Within RPBE, a hexagonal zirconium zinc antimonide Zr₅ZnSb₃(101̄0) slab [P6₃/mcm] is found to have a RPBE adsorption energy of H of -0.96 eV.